FeHfScMg (1 1 0) (space group P4mm), 4.3 Å film / DFT-HSE06 / calculated band gap 0.00 eV
Ni3Rh2 (0001) (space group R-3m), 10.3 Å film / DFT-r2SCAN / mean distance to the nearest neighbour 2.567 Å / distance between the film's outermost nuclei 8.361 Å / shortest distance between two atoms 2.562 Å
Al4Cu3Ag2Ti (0 1 0) (space group Cm), 6.2 Å film / DFT-r2SCAN / work function 4.27 eV
CoFe7B4 (space group Amm2), Mn substitutional on Fe (site 2 of 5), 1 in 21 / DFT-r2SCAN / substitution energy 0.03 eV